DFT results

formula, symmetry, system, functional, remark, result
CaCuMg30O32, "P4/mmm, #123", -, DFT (r2SCAN), -, formation energy from the elements -2.89 eV per atom
CaSn5Se6, "C2/m, #12", hole transport, HSE06+SOC, -, thermoelectric power (TEP) at 600 K with doping of 1e+18 per cubic centimetre 358 μV K⁻¹; thermoelectric power (TEP) at 600 K with doping of 1e+19 per cubic centimetre 295 μV K⁻¹; thermoelectric power (TEP) at 600 K with doping of 1e+20 per cubic centimetre 159 μV K⁻¹; thermoelectric power (TEP) at 600 K with doping of 1e+21 per cubic centimetre 60 μV K⁻¹
SrRhTeO6, "P-31c, #163", -, r²SCAN and HSE06, -, ε(0) 10.0
ZnAuF6, P21/c, -, DFT (r2SCAN), without LO-TO splitting, ω_max(Γ) 574 cm^-1